With PET-OMat-S (machine-learned potential), we obtain for cubic Ni3S4Sn (P-43m) a minimum optical phonon frequency ω_min at the Γ point (imaginary modes negative) of 71.24 cm⁻¹.
Calculations on Li2Ti7Nb6O30 (P3) (-3% uniaxial strain along [1-100]) with LDA yield a calculated minimum direct energy gap of 2.450 eV.
Calculations on rhombohedral As4Ga7N3 (R3m) with BLYP yield a calculated bandgap of 0.00 eV.
With r2SCAN, we obtain for tetragonal GaMnSc2 (P4/mmm) a longitudinal sound speed in the polycrystalline material of 5.311 km/s, a transverse wave speed c_T in a polycrystalline solid of 3.052 km/s and a θ_D^el of 377.9 K.